{"compound": "clean anatase TiO2(101)", "system": "surface Ti atom (bonded to 5 O, and to O of the adsorbate; 0.7 Å below the adsorbate-free surface's top heavy atom) beside intact adsorbed CF3COOH, at a coverage of 0.86/nm²", "method": "r2SCAN on r2SCAN+rVV10 geometries", "Bader charge of Ti (ground state) [e]": 2.32, "Bader charge of Ti (with the core hole, counting its charge) [e]": 2.12}